Q: What does r2SCAN give for U2Pu3NbN6 (space group C2/m)?
A: The volume is 14 Å³ per atom.

Task: estimate the r2SCAN+U result for Cr2MnZnO6 (space group R3, no. 146).
Answer: volume 10 Å³ per atom

Q: What does r2SCAN give for Cu2Pd8Mn (space group C2/m, no. 12)?
A: The volume is 14 Å³ per atom.

Task: estimate the r2SCAN result for RuMnP (space group Pnma, no. 62).
Answer: volume 13 Å³ per atom

Task: estimate the r2SCAN result for Zn8Pd3Y3 (space group Immm, no. 71).
Answer: volume 18 Å³ per atom

Q: What does r2SCAN give for VZrMg14 (space group Amm2, no. 38)?
A: The volume is 22 Å³ per atom.

Q: What does r2SCAN give for Sc4Y3LaO12 (space group Pm, no. 6)?
A: The volume is 13 Å³ per atom.

Task: estimate the r2SCAN result for RaHfAs2O8 (space group C2/m, no. 12).
Answer: volume 16 Å³ per atom

Task: estimate the r2SCAN result for Pd6Y5Ca (space group Immm, no. 71).
Answer: volume 21 Å³ per atom

Q: What does r2SCAN+rVV10 give for Np2Rb2Se5 (space group Cmce, no. 64)?
A: The volume is 29 Å³ per atom.

Task: estimate the r2SCAN+rVV10 result for ZrGeSeS3 (space group Cmc21, no. 36).
Answer: volume 22 Å³ per atom

Q: What does r2SCAN give for PdNi7 (space group Fm-3m, no. 225)?
A: The volume is 11 Å³ per atom.